Computed values

bare Pnma-NiSi(010) (shortest cell edge along b), I atom (bonded to Si of the surface) of reacted TiI4 (split into I2Ti (on Ni and Si), I (on Si) and I (on Ni)), coverage 0.89 per nm² / r²SCAN on r²SCAN+rVV10 geometries (remark: the thin slab distorts; the surface is metastable, as it has a lower form; other products may be lower) / ground-state Bader charge of I: -0.42 e / Bader charge of I with the core hole (hole charge included): 0.01 e / Bader electron gain ΔN of the adsorbate in response to core ionization (overestimates the transferred charge): 0.68